DFT results

| compound | system | functional | remark | core-level Si 2p3/2 binding energy (from the vacuum level of the adsorbate-free surface, calibrated to one measured line) [eV] | core-level Si 2p3/2 binding-energy shift (relative to the substrate's own line) [eV] |
|---|---|---|---|---|---|
| clean Si(111)-(2×2) adatom–rest-atom surface | surface Si atom (bonded to 4 Si; 2.0 Å below the adsorbate-free surface's top heavy atom; one of 2 alike) beside reacted BCl3 (split into BCl2 (on Si) and Cl (on Si)), at a coverage of 0.65/nm² | PBEsol ΔSCF on r2SCAN+rVV10 geometries | its lab check passed, but had no case like this; the real surface's full reconstruction is left out; other products may be lower | 104.09 | -0.13 |